According to r²SCAN, PdNiSn$_4$ (P4/mmm) (under an applied pressure of 2 GPa) has an average DOS within approximately ±0.2 eV of the Fermi level of 0.394 states/eV per atom.